compound & space group & functional & quadrupole coupling size (Sb) [MHz] & highest NQR line (Sb) [MHz] & field gradient Vzz (Se) [×10²¹ V/m²] & field gradient's asymmetry (Se) \\
\hline
AlSbSeCl4 & I-4 & r2SCAN+rVV10 & 216 & 63.7 & 7.87 & 0.06 \\